Calculated properties

Si(111) fully capped with H on top Si sites, 5.2 nm⁻² of which have been exchanged for Cl, one impact of a neutral 50 eV Ar atom, normal incidence, impact parameter 1.16 Å to Cl (2.0 Å above the top) and 1.16 Å to Si (0.1 Å below the top), slab at 0 K
functional: r²SCAN+rVV10 on r²SCAN geometries
remark: not checked against measurements; a longer run might end differently; the slab is thin for this impact; one trajectory, not a mean
lasting energy change (of the relaxed slab and whatever left it, at rest, over the untouched slab and the free projectile): 12.44 eV

reconstructed amorphous SiO2 with F, one impact of a neutral 35 eV Ar atom, incident along the normal, aimed at a point 0.1 Å from the highest atom, which is F, on a line that passes 0.10 Å from F 0.8 Å above the top and 1.02 Å from Si 0.4 Å below the top, slab at 0 K
functional: PBEsol on r²SCAN geometries
remark: not checked against measurements; a longer run might end differently; the slab is thin for this impact; one trajectory, not a mean; a learned potential made the glass
lasting energy change (of the relaxed slab and whatever left it, at rest, over the untouched slab and the free projectile): 4.33 eV

fluorinated monoclinic HfO2(-111), with 18.3 F per nm², after 4.6 exchanges per nm² of O for 2 F, one impact of a neutral 25 eV Ar atom, incident along the normal, aimed at a point 0.1 Å from the highest Hf atom, on a line that passes 1.35 Å from F 1.2 Å above the top and 1.67 Å from F 1.0 Å above the top, slab at 0 K
functional: RPBE on r²SCAN geometries
remark: not checked against measurements; one trajectory, not a mean
lasting energy change (of the relaxed slab and whatever left it, at rest, over the untouched slab and the free projectile): 2.52 eV

reconstructed amorphous Al2O3 with F, one impact of a neutral 35 eV Ar atom, normal incidence, aimed 0.1 Å from the highest atom (F), path passing 0.07 Å from F 1.3 Å above the top and 0.98 Å from Al at the top, slab at 0 K
functional: RPBE on r²SCAN geometries
remark: not checked against measurements; one trajectory, not a mean; a learned potential made the glass
lasting energy change (of the relaxed slab and whatever left it, at rest, over the untouched slab and the free projectile): 1.66 eV